When CuMoTi [F$\bar{4}$3m, no. 216] is calculated with WC, the net magnetic moment is 0.77 μB/atom.
We ran GGA-PBEsol on Al$_{2}$Ti$_{5}$C$_{3}$ [R$\bar{3}$m, no. 166] (under biaxial strain of +3% in the (0001) plane) and found that its density of states within about 0.2 eV of the Fermi level is 0.316 states/eV per atom, its energy relative to the unstrained cell is 26.27 meV/atom and its mean in-plane stress, positive in tension is 10.47 GPa.
When a sheet of Bi2Se2Te (-0.8% biaxial strain in its plane) is calculated with LDA, the mean distance to the nearest neighbour is 2.904 Å, the height between the outermost atoms is 7.281 Å, the shortest distance from Se to its first shell of neighbours is 2.833 Å and the longest distance from Se to its first shell of neighbours is 2.833 Å.
When ordered W$_{0.5}$Mo$_{0.5}$O$_{3}$ [Cmcm, no. 63] is calculated with GGA-PBEsol, the lattice constant a is 7.510 Å, the lattice constant b is 7.945 Å, the lattice constant c is 7.468 Å, the density is 5.602 g/cm³, the mean distance to the nearest neighbour is 1.803 Å and the longest distance from Mo to its first shell of neighbours is 1.899 Å.
We ran r²SCAN on CuCo$_{4}$Cr$_{3}$O$_{12}$ [Im$\bar{3}$, no. 204] and found that its largest spin moment on one atom is 2.900 μB.
We ran PBE+U on Ga$_{2}$Rh$_{15}$Gd$_{2}$C$_{3}$ [R$\bar{3}$m, no. 166] and found that its formation energy is -0.15 eV/atom.
We ran PET-OMat-S (machine-learned potential) on V$_{2}$Se$_{5}$ [I4/mmm, no. 139] (under an applied pressure of 4 GPa) and found that its volume is 31.7 Å³/atom.
When ordered Mg$_{0.5}$Zn$_{0.5}$Se [R3m, no. 160] (+3% strain along the [0001] axis, no transverse cell relaxation) is calculated with GGA-PBEsol, the calculated band gap is 1.42 eV.
When Co$_{2}$Sr$_{11}$Si$_{10}$ [C2/m, no. 12] is calculated with GGA-PBE, the volume is 26.5 Å³/atom.
When CdBeSi$_{2}$P$_{4}$ [I$\bar{4}$, no. 82] is calculated with PET-OMat-S (machine-learned potential), the bulk modulus is 82 GPa.
When ordered Mg$_{0.5}$Zn$_{0.5}$ [Pm$\bar{3}$m, no. 221] (under an applied pressure of 2.5 GPa) is calculated with AM05, the volume is 16.7 Å³/atom.
We ran PET-OMAD-S (machine-learned potential) on SnMgN$_{2}$ [R3m, no. 160] and found that its lowest optical phonon at the zone centre (negative if imaginary) is 122.5 cm⁻¹.
We ran GGA-PBEsol on SnTiCa$_{2}$O$_{6}$ [P4/mmm, no. 123] (under an applied pressure of 4 GPa) and found that its lattice constant a is 5.516 Å, its lattice constant c is 3.917 Å, its density is 4.775 g/cm³, its mean distance to the nearest neighbour is 2.090 Å and its mean distance from the Ca site to its 12 nearest neighbours is 2.762 Å.
When Ti$_{2}$Pt [Fm$\bar{3}$m, no. 225] is calculated with GGA-PBEsol, the density of states within about 0.2 eV of the Fermi level is 1.018 states/eV per atom, the shear modulus (Hill average) is 29.17 GPa, the Young's modulus (Hill average) is 82.13 GPa, the elastic constant C11 is 195.2 GPa, the elastic constant C12 is 124.8 GPa and the elastic constant C44 is 25.71 GPa.
When TaScN$_{2}$F$_{2}$ [P$\bar{4}$m2, no. 115] is calculated with GGA-PBE, the density is 6.983 g/cm³, the mean distance to the nearest neighbour is 2.027 Å, the lattice constant a is 3.576 Å, the lattice constant c is 5.429 Å and the mean distance from the Sc site to its 4 nearest neighbours is 2.022 Å.
When ordered Sn$_{0.5}$Si$_{0.5}$O$_{2}$ [Cmmm, no. 65] ((010) plane strained biaxially by +1.5%, remaining dimensions unchanged) is calculated with GW (G₀W₀@LDA), the calculated smallest direct gap is 3.757 eV.